α-quartz germanium(IV) oxide, interstitial hydrogen complexed with a vacancy on the germanium sublattice, charge -1, C1 symmetry, atom: the defect's H, with 1 O as neighbours by DFT (r2SCAN) -> distance H···O (to the nearest acceptor that the O-H faces) 1.61 Å, distance O···O (to the nearest acceptor that the O-H faces) 2.57 Å, angle O-H···O (to the nearest acceptor that the O-H faces) 157 degrees